According to hybrid DFT (HSE06), an atomically thin sheet of monoclinic Ge2SeTe (P2_1/m, #11) (layer count 1) (remark: doubtful: it includes the strain energy of another functional's geometry) has a formation energy of -0.1 eV atom⁻¹.
According to DFT (LDA), tetragonal yttrium tetraboride (YB4) (P4/mbm, #127) (remark: doubtful: it includes the strain energy of another functional's geometry) has a formation energy of -0.6 eV atom⁻¹. In experiments on YB4 (P4/mbm), the formation enthalpy is -261.7 kJ/mol (UB4 type, 298 K, reaction calorimetry with Pt).